Calculated properties

GeTe3Y4 (space group Cmmm)
functional: r²SCAN+rVV10
E_f: -1.53 eV atom⁻¹

K2SrCdP2 (space group Pmc21)
functional: r2SCAN meta-GGA
bulk elastic modulus: 32 GPa

O7Sn2Sr3 (space group Cmc21)
functional: r2SCAN meta-GGA
E_f: -2.58 eV atom⁻¹

AlCu2InSe4 (space group I-4)
functional: r²SCAN+rVV10
energy separation to the next conduction band at the CBM: 1.48 eV
minimum splitting between the top two valence bands near the VBM: 0.00 eV
hole effective mass in the lightest direction: 0.91 mₑ
m_h* along the heaviest direction: 1.04 mₑ
energy separation between the VBM and the opposite-spin valence band edge: 0.00 eV
splitting between the top two valence bands at the VBM: 0.02 eV

Au2Y5 (space group C2/c)
functional: r2SCAN meta-GGA
transport spin polarization (negative if minority spins dominate): 0.00 %
minimum plasma frequency over all directions: 1.08 eV
largest plasma energy ħω_p along any direction: 1.83 eV
ρλ product: 44.2 10⁻¹⁶ Ω m²
ρλ along the best axis: 29.8 10⁻¹⁶ Ω m²
ρλ figure of merit along the least favorable axis: 72.6 10⁻¹⁶ Ω m²

MoPd7 (space group Fm-3m), (110) facet
functional: r2SCAN meta-GGA
E_surf: 1.80 J/m2

KAg2SbS4 (space group I-42m)
functional: r²SCAN+rVV10, harmonic
softest optical mode frequency at the Γ point (r2SCAN, negative for an unstable mode): -11 cm-1
r2SCAN maximum zone-center phonon frequency without the nonanalytic correction: 379 cm-1
min. cell-doubling phonon freq. (r2SCAN, imaginary as negative): 19 cm-1
r²SCAN minimum phonon frequency (negative if imaginary, otherwise set to 0): -11 cm-1
phonon cutoff frequency from r2SCAN: 392 cm-1

BaGa3Mg5 (space group Cmcm)
functional: r²SCAN, with independent particles
film extinction coefficient at 365 nm: 3.19
thin-film refractive index (n) at λ = 365 nm: 1.51